DFT results

orthorhombic YbNiIr [Imma] by r2SCAN meta-GGA -> field gradient Vzz (Ni) -1.40 ×10²¹ V/m², field gradient's asymmetry (Ni) 0.49, quadrupole coupling size (Ni) 5.49 MHz, highest NQR line (Ni) 2.85 MHz